Simulation summary

At the PBE0@PBE level, the (110) surface of SiTe2 (I-42d) (15.5 Å film) shows an ionization energy of 6.21 eV. At the DFT (PBE) level, Cd2 Mg1 O3(11-20) surface (#156) (8.7 Å film) shows an ionization energy of 5.49 eV.